Computed values

formula & space group & case & functional & remark & result \\
\hline
cubic C & Fd3̄m, No. 227 & C self-interstitial (Cᵢ), net spin 1 μB at charge +1 and 0 μB at charge 0 & HSE06 & the spin is unsure; may be a broken-symmetry spin state; such values missed their lab check & emission width at 0 K (electron capture at charge +1) 0.22 eV; emission width at 0 K (hole capture at charge 0) 0.35 eV \\
beta-Si3N4 & P63/m & C on Si's site next to a vacancy of N, on the N site with 3 Si neighbours at a mean 1.73 Å, net spin 1 μB at charge 0 and 0 μB at charge -1, in a metastable form at charge -1 & r2SCAN & such values missed their lab check & emission width at 0 K (hole capture at charge -1) 0.68 eV \\
HfZrO₄ & Pc, No. 7 & vacancy–La complex (V_O–La_Zr), on the O site with 1 Hf + 2 Zr neighbours at a mean 2.11 Å, net spin 0 μB at charge +1 and 1 μB at charge 0 & HISS & the host also self-traps holes; such values missed their lab check & emission width at 0 K (hole capture at charge 0) 0.52 eV \\
c-BN & - & substitutional Fe on the B site (Fe_B), net spin 4 μB at charge +1 and 5 μB at charge 0, in a metastable form at charge +1 & DD-r²SCAN & a lower electronic state was found; such values missed their lab check & emission width at 0 K (electron capture at charge +1) 0.56 eV \\
alpha-Al₂O₃ & R3̄c, No. 167 & H–C complex (Hᵢ–C_O), net spin 1 μB at charge 0 and 0 μB at charge -1 & DD-r²SCAN & such values missed their lab check & emission width at 0 K (electron capture at charge 0) 0.81 eV; emission width at 0 K (hole capture at charge -1) 0.73 eV \\
rhombohedral LaAlO₃ & - & substitutional Ni on the Al site (Ni_Al), net spin 1 μB at charge 0 and 2 μB at charge -1 & HISS & such values missed their lab check & emission width at 0 K (electron capture at charge 0) 0.66 eV \\
cubic CdTe & - & substitutional Mo on the Cd site (Mo_Cd), net spin 2 μB at charge +2 and 3 μB at charge +1 & HSE06 & such values missed their lab check & emission width at 0 K (electron capture at charge +2) 0.12 eV \\
4H-SiC & - & H–vacancy complex (Hᵢ–V_Si), on the hexagonal site of Si, net spin 2 μB at charge -1 and 1 μB at charge -2, in a metastable form at charge -2 & HISS & the spin is unsure; such values missed their lab check & emission width at 0 K (hole capture at charge -2) 0.36 eV \\